Compound & Space group & Functional & Stiffness matrix element C44 [GPa] & Poisson's ratio (Hill) & Longitudinal wave velocity of the polycrystalline aggregate [km s⁻¹] & Polycrystalline transverse sound velocity [km s⁻¹] & Elastic Debye temperature θD [K] \\
\hline
intermetallic NaBaBi & F-43m, no. 216 & vdW-DF-C09 & 6.49 & 0.342 & 2.643 & 1.294 & 124.9 \\
intermetallic AuInSn & P4_2/mmc, no. 131 & PET-MAD-S 1.6 (machine-learned potential) & 8.58 & 0.422 & 2.835 & 1.044 & 121.3 \\
intermetallic YCuInAl4 & P4/mmm, no. 123 & SevenNet-l3i5 (machine-learned potential) & 22.40 & 0.359 & 4.964 & 2.331 & 292.3 \\
Mg2Pb3S3Se2 & R-3m & PET-MAD-S 1.6 (machine-learned potential) & 39.39 & 0.279 & 3.942 & 2.183 & 250.5 \\